Q: What does rev-vdW-DF2 give for RuH2(PF3)4 on H/Ru(0001) at an H precoverage of 10.1 atoms/nm² (1.59 nm² cell) (remark: an adsorbed state may be short-lived; it may split as it lands; the search may have missed a lower arrangement of the layer)?
A: The net adsorbate charge (Bader partitioning of the electron density) is -0.09 e, the ΔΦ_ads is -0.02 eV and the harmonic ν_max of the adsorbate is 1918 cm⁻¹.